Calculated properties

MgZnSi2As4 in Pc; M06-SX; calculated smallest direct gap: 2.002 eV
Ba2O6SnTa in Fm-3m; MACE-MPA-0 (machine-learned potential); lowest optical phonon at the zone centre (negative if imaginary): -72.19 cm⁻¹
NbTaZr in I4mm; HSE06; elastic constant C13: 111.9 GPa; elastic constant C33: 215.7 GPa; elastic constant C44: 37.55 GPa; Poisson's ratio (Hill average): 0.347; longitudinal speed of sound in a polycrystal: 4.394 km/s; transverse speed of sound in a polycrystal: 2.129 km/s
ZnAgGaTe3 in Cm; PET-MAD-S 1.6 (machine-learned potential); shear modulus (Hill average): 17.93 GPa; Young's modulus (Hill average): 47.53 GPa; Poisson's ratio (Hill average): 0.325; longitudinal speed of sound in a polycrystal: 3.469 km/s; transverse speed of sound in a polycrystal: 1.765 km/s; elastic Debye temperature: 189.3 K
AlCaGa3 in I4mm, at 4 GPa; HSE06; calculated band gap: 0.00 eV
AsClSe in C2/m; LDA; bulk modulus: 30 GPa
Al2N4SnZn in Pm; MACE-MPA-0+D3(BJ) (machine-learned potential); bulk modulus: 177 GPa
CuH4Sr in I4/mcm; r²SCAN (remark: without LO-TO splitting); highest zone-center phonon frequency: 1593 cm-1
YHgGa2Al in F222; vdW-DF3-opt2; density of states within about 0.4 eV of the Fermi level: 0.377 states/eV per atom
ZrNiSi in I4/mmm; PBEsol; lowest optical phonon at the zone centre (negative if imaginary): 153.5 cm⁻¹; resistivity from phonons at 300 K (in the basal plane): 31.14 μΩ cm; resistivity from phonons at 300 K (along c): 13.36 μΩ cm; electron-phonon coupling constant λ: 0.312; electrons' mean free path at 300 K: 6.635 nm
CsIO6Ti in P312; LDA; volume: 17.1 Å³/atom
Sr2AlTaO6 in C2/m; MACE-MPA-0 (machine-learned potential); volume: 12.1 Å³/atom
In5NP4 in R3m; r²SCAN; lattice constant a: 4.056 Å; lattice constant c: 49.77 Å; density: 5.003 g/cm³; mean distance to the nearest neighbour: 2.436 Å; shortest distance from In to its first shell of neighbours: 2.170 Å; longest distance from In to its first shell of neighbours: 2.555 Å
VAu4 in C2/m; PBEsol+DMFT; largest lasting moment of a d shell in the paramagnet: 2.630 μB; largest instantaneous moment of a d shell: 3.002 μB
Al2AuGaLa in Imm2; r²SCAN; formation energy: -0.71 eV/atom
NiRhSb in P4/nmm; LDA; calculated band gap: 0.00 eV
Ba2Nb2O7 in C2/m; r²SCAN (remark: without LO-TO splitting); highest zone-center phonon frequency: 890 cm-1
BeZn2CdSe4 in P-42m; MN15-L; hole mass (harmonic mean over directions): 0.362 m_e
Bi2O7Sr2 in Imma; HISS; calculated smallest direct gap: 2.740 eV
NaO3 in P21, at 20 GPa; HISS; calculated band gap: 0.00 eV
GaInS6Zn3 in R3m; LDA; hole mass (harmonic mean over directions): 0.361 m_e
GeC in R3m, on the lattice of SiC; HSE06; calculated band gap: 2.82 eV
Ca2Se5W in C2; TASK; mean electron effective mass: 1.54 m_e
Pt2Si in P-62m; HSE06; density of states within about 0.2 eV of the Fermi level: 0.148 states/eV per atom